First-principles data

compound & space group & system & method & result \\
\hline
Cd11Hg12AgO24 (010) & C2/m & - & r²SCAN & surface energy σ 0.76 J/m^2 \\
vanadium antimonate (VSbO4) & Pbcn & - & G0W0 with spin-orbit coupling & calculated Eg 3.63 eV \\
diamond-cubic germanium & Fd-3m & non-spin-polarized & r²SCAN & calculated Eg 0.36 eV \\
AlGaAg2O4 & P-3m1 & neutral O vacancy & r2SCAN with the RPA's correction & RPA-corrected E_vac (most electronegative element) 4.34 eV \\
Ni3Zr2Si4 & Cmce & - & r²SCAN & shear modulus 104 GPa; Young's modulus 263 GPa \\
CoCr4Sn3(PO4)8 & Cm & - & r2SCAN+U & atomic volume 11.7 Å³ per atom \\
SmTl9Te6 & I4/m & - & r2SCAN+rVV10 & crystallographic density Dx 8.73 g/cm3; signed distance to the hull of all other phases (positive above) -7 meV atom⁻¹ \\
Ce3HgO & Pm-3m & - & r2SCAN+rVV10 & ΔHf -1.42 eV atom⁻¹ \\